CaTiNiAs2 (calcium titanium nickel arsenide) (No. 119) by HSE (remark: doubtful) → calculated smallest direct gap 0.637 eV
BeO (P63/m), at 6 GPa by GGA-PBEsol → calculated smallest direct gap 6.633 eV [experiment: BeO (P63mc) at ambient pressure: band gap = 10.6 eV]
CaZnPH (No. 166) by HSE → calculated smallest direct gap 3.018 eV
NaSr2LaSe4 (P2/m), on the lattice of NaSr2LaS4 by LDA → calculated smallest direct gap 1.022 eV